DFT results

Within MGGAC, Ba2MgAg3Zn4 in P-4m2 is found to have a N(E) within ~0.4 eV of E_F of 0.568 states/eV per atom.

A neutral missing aluminum atom (next to 6 Al, 4 Ti and 2 Zr) in monoclinic ZrTi₂Al₅ in No. 12 (32-atom cell) was studied in r2SCAN+SOC, where its N(E) within ~0.4 eV of E_F equals 0.522 states/eV per atom.